With r2SCAN with a full core hole, we obtain for an O atom (neighbours Ga at 1.83 Å (which has 4 O), Ga at 1.90 Å (4 O), In at 2.26 Å (6 O)) in amorphous In-Ga-Zn oxide (In:Ga:Zn = 1:3:2) (defect-free, quenched sample 7, 1 eV broadening, energy scale calibrated to ZnO's measured peak) (remark: not checked against measurements; a learned potential made the glass) an O K-edge absorption intensity at the top of peak 1 of 2 (as a cross section) of 1.19 Mb and an O K-edge XAS peak cross-section (peak 2 of 2) of 0.66 Mb.
Calculations on an O atom (neighbours Zn at 2.02 Å (which has 4 O), In at 2.16 Å (5 O), In at 2.16 Å (6 O), In at 2.39 Å (7 O)) in amorphous indium gallium zinc oxide with an atomic ratio of In:Ga:Zn = 4:1:1 (undefected host, quenched structure no. 6, broadening width 1 eV, energies corrected to reproduce the experimental peak in ZnO) with r2SCAN with half a core hole (remark: not checked against measurements; a learned potential made the glass) yield an O K-edge absorption intensity at the top of peak 1 of 2 (as a cross section) of 0.99 Mb and an O K-edge XAS peak cross-section (peak 2 of 2) of 1.15 Mb.
Calculations on an O atom (neighbours Ga at 1.90 Å (which has 4 O), Zn at 1.99 Å (4 O), Zn at 2.15 Å (5 O), Zn at 2.21 Å (4 O); 2.55 Å from the defect) at an O vacancy (charge 0; the missing O was bonded to 2 Ga and 1 Zn; nearest metals Zn at 1.5 Å, Ga at 1.6 Å, Ga at 2.5 Å, Zn at 3.0 Å and Ga at 3.3 Å) in amorphous Ga-Zn oxide (Ga:Zn = 1:1) (1 eV broadening, energy scale calibrated to ZnO's measured peak) with r2SCAN with half a core hole (remark: not checked against measurements; a learned potential made the glass) yield an O K-edge absorption intensity at the top of peak 1 of 3 (as a cross section) of 1.08 Mb, an O K-edge XAS peak cross-section (peak 2 of 3) of 1.30 Mb and an O K-edge XAS peak height (absolute cross section, 3rd of 3 peaks) of 0.57 Mb.
Calculations on an O atom (neighbours Ga at 1.89 Å (which has 5 O), Zn at 2.07 Å (3 O), Zn at 2.07 Å (4 O), Zn at 2.12 Å (5 O), Zn at 2.32 Å (4 O); 3.16 Å from the defect) at an O vacancy (charge 0; the missing O was bonded to 1 Ga and 3 Zn; nearest metals Zn at 1.2 Å, Ga at 1.9 Å, Zn at 2.3 Å, Zn at 2.6 Å and Zn at 3.6 Å) in amorphous In-Ga-Zn oxide (In:Ga:Zn = 2:1:2) (1 eV broadening, energy scale calibrated to ZnO's measured peak) with LAK with a full core hole on r2SCAN geometries (remark: not checked against measurements; a learned potential made the glass) yield an O K-edge absorption intensity at the top of peak 1 of 2 (as a cross section) of 1.30 Mb and an O K-edge XAS peak cross-section (peak 2 of 2) of 0.72 Mb.
With r2SCAN with half a core hole, we obtain for an O atom (neighbours Zn at 1.94 Å (which has 4 O), Zn at 2.02 Å (4 O), Zn at 2.10 Å (4 O), In at 2.11 Å (5 O)) in amorphous In-Zn-O with In:Zn = 1:5 (undefected host, quenched structure no. 3, broadening width 1 eV, energies corrected to reproduce the experimental peak in ZnO) (remark: not checked against measurements; a learned potential made the glass) an O K-edge absorption intensity at the top of peak 1 of 3 (as a cross section) of 0.70 Mb, an O K-edge XAS peak cross-section (peak 2 of 3) of 0.75 Mb and an O K-edge XAS peak height (absolute cross section, 3rd of 3 peaks) of 1.19 Mb.
With r2SCAN with half a core hole, we obtain for an O atom (neighbours Ga at 1.89 Å (which has 4 O), Ga at 1.89 Å (4 O), Ga at 1.91 Å (5 O)) in amorphous In-Ga oxide (In:Ga = 1:5) (defect-free, quenched sample 1, 1 eV broadening, energy scale calibrated to ZnO's measured peak) (remark: not checked against measurements; a learned potential made the glass) an O K-edge absorption intensity at the top of peak 1 of 4 (as a cross section) of 1.02 Mb, an O K-edge XAS peak cross-section (peak 2 of 4) of 1.21 Mb, an O K-edge XAS peak height (absolute cross section, 3rd of 4 peaks) of 1.09 Mb and an O K-edge NEXAFS peak height (absolute cross section, 4th of 4 peaks) of 0.50 Mb.
Calculations on the mean spectrum of 8 random O atoms in amorphous In-Zn-O with In:Zn = 1:2 (undefected host, quenched structure no. 1, broadening width 1 eV, energies corrected to reproduce the experimental peak in ZnO) with r2SCAN with half a core hole (remark: not checked against measurements; a learned potential made the glass) yield an O K-edge absorption intensity at the top of peak 1 of 2 (as a cross section) of 1.03 Mb and an O K-edge XAS peak cross-section (peak 2 of 2) of 0.90 Mb.
Calculations on an O atom (of a hydroxyl; neighbours In at 2.20 Å (which has 6 O), In at 2.24 Å (5 O), In at 2.26 Å (5 O); H at 0.980 Å; 0.98 Å from the defect) at interstitial H (charge +1; as a hydroxyl; nearest metals Zn at 2.5 Å, Ga at 2.6 Å, In at 2.6 Å, In at 2.7 Å and In at 2.7 Å) in amorphous indium gallium zinc oxide with an atomic ratio of In:Ga:Zn = 2:3:1 (spectrum broadened by 1 eV, photon energies calibrated using the experimental ZnO peak) with r2SCAN with a full core hole (remark: not checked against measurements; a learned potential made the glass) yield an O K-edge absorption intensity at the top of peak 1 of 2 (as a cross section) of 1.04 Mb and an O K-edge XAS peak cross-section (peak 2 of 2) of 1.38 Mb.
With r2SCAN with a full core hole, we obtain for an O atom (neighbours Zn at 1.90 Å (which has 4 O), Zn at 1.94 Å (3 O), Zn at 2.01 Å (4 O), Zn at 2.06 Å (3 O); 2.82 Å from the defect) at an O vacancy (charge 0; the missing O was bonded to 4 Zn; nearest metals Zn at 1.5 Å, Zn at 1.7 Å, Zn at 2.0 Å, Zn at 2.1 Å and Zn at 2.8 Å) in amorphous Ga-Zn-O with Ga:Zn = 1:5 (spectrum broadened by 1 eV, photon energies calibrated using the experimental ZnO peak) (remark: not checked against measurements; a learned potential made the glass) an O K-edge absorption intensity at the top of peak 1 of 3 (as a cross section) of 1.02 Mb, an O K-edge XAS peak cross-section (peak 2 of 3) of 0.40 Mb and an O K-edge XAS peak height (absolute cross section, 3rd of 3 peaks) of 0.42 Mb.
With LAK with a full core hole on r2SCAN geometries, we obtain for an O atom (neighbours Ga at 1.83 Å (which has 4 O), Ga at 1.84 Å (4 O)) in amorphous Ga-Zn-O with Ga:Zn = 5:1 (undefected host, quenched structure no. 3, broadening width 1 eV, energies corrected to reproduce the experimental peak in ZnO) (remark: not checked against measurements; a learned potential made the glass) an O K-edge absorption intensity at the top of peak 1 of 3 (as a cross section) of 1.36 Mb, an O K-edge XAS peak cross-section (peak 2 of 3) of 0.94 Mb and an O K-edge XAS peak height (absolute cross section, 3rd of 3 peaks) of 0.41 Mb.
Calculations on an O atom (neighbours Zn at 1.96 Å (which has 4 O), In at 1.99 Å (4 O), In at 2.07 Å (5 O)) in amorphous indium gallium zinc oxide with an atomic ratio of In:Ga:Zn = 3:2:1 (undefected host, quenched structure no. 2, broadening width 1 eV, energies corrected to reproduce the experimental peak in ZnO) with r2SCAN with half a core hole (remark: not checked against measurements; a learned potential made the glass) yield an O K-edge absorption intensity at the top of peak 1 of 3 (as a cross section) of 0.72 Mb, an O K-edge XAS peak cross-section (peak 2 of 3) of 1.06 Mb and an O K-edge XAS peak height (absolute cross section, 3rd of 3 peaks) of 0.44 Mb.
Calculations on an O atom (neighbours Zn at 1.92 Å (which has 4 O), Zn at 1.95 Å (3 O), Zn at 1.98 Å (4 O), Zn at 2.05 Å (4 O); 2.71 Å from the defect) at an O vacancy (charge 0; the missing O was bonded to 1 In and 3 Zn; nearest metals Zn at 1.5 Å, Zn at 1.5 Å, In at 2.1 Å, Zn at 2.5 Å and Zn at 3.0 Å) in amorphous In-Zn-O with In:Zn = 1:3 (spectrum broadened by 1 eV, photon energies calibrated using the experimental ZnO peak) with r2SCAN with half a core hole (remark: not checked against measurements; a learned potential made the glass; it may ionize in a larger cell) yield an O K-edge absorption intensity at the top of peak 1 of 2 (as a cross section) of 1.14 Mb and an O K-edge XAS peak cross-section (peak 2 of 2) of 0.45 Mb.
With r2SCAN with half a core hole, we obtain for an O atom (neighbours Zn at 1.89 Å (which has 4 O), In at 2.07 Å (5 O), In at 2.23 Å (5 O)) in amorphous InGaZnO4 with a low mass density of 4.75 g cm⁻³ (undefected host, quenched structure no. 6, broadening width 1 eV, energies corrected to reproduce the experimental peak in ZnO) (remark: not checked against measurements; a learned potential made the glass) an O K-edge absorption intensity at the top of peak 1 of 3 (as a cross section) of 0.82 Mb, an O K-edge XAS peak cross-section (peak 2 of 3) of 0.99 Mb and an O K-edge XAS peak height (absolute cross section, 3rd of 3 peaks) of 0.81 Mb.
Calculations on an O atom (neighbours Ga at 1.80 Å (which has 4 O), In at 2.18 Å (6 O), In at 2.19 Å (6 O)) in amorphous indium gallium zinc oxide with an atomic ratio of In:Ga:Zn = 5:1:3 (undefected host, quenched structure no. 6, broadening width 1 eV, energies corrected to reproduce the experimental peak in ZnO) with r2SCAN with half a core hole (remark: not checked against measurements; a learned potential made the glass) yield an O K-edge absorption intensity at the top of peak 1 of 2 (as a cross section) of 1.39 Mb and an O K-edge XAS peak cross-section (peak 2 of 2) of 0.92 Mb.
Calculations on an O atom (neighbours In at 2.03 Å (which has 5 O), In at 2.09 Å (6 O), In at 2.12 Å (5 O)) in amorphous In-Ga oxide (In:Ga = 1:1) (defect-free, quenched sample 5, 1 eV broadening, energy scale calibrated to ZnO's measured peak) with r2SCAN with half a core hole (remark: not checked against measurements; a learned potential made the glass) yield an O K-edge absorption intensity at the top of peak 1 of 4 (as a cross section) of 0.94 Mb, an O K-edge XAS peak cross-section (peak 2 of 4) of 0.95 Mb, an O K-edge XAS peak height (absolute cross section, 3rd of 4 peaks) of 0.76 Mb and an O K-edge NEXAFS peak height (absolute cross section, 4th of 4 peaks) of 0.47 Mb.
With r2SCAN with half a core hole, we obtain for an O atom (neighbours Ga at 1.87 Å (which has 4 O), Ga at 1.88 Å (5 O), Zn at 1.96 Å (3 O)) in amorphous Ga-Zn oxide (Ga:Zn = 2:1) (defect-free, quenched sample 4, 1 eV broadening, energy scale calibrated to ZnO's measured peak) (remark: not checked against measurements; a learned potential made the glass) an O K-edge absorption intensity at the top of peak 1 of 3 (as a cross section) of 1.09 Mb, an O K-edge XAS peak cross-section (peak 2 of 3) of 1.21 Mb and an O K-edge XAS peak height (absolute cross section, 3rd of 3 peaks) of 0.45 Mb.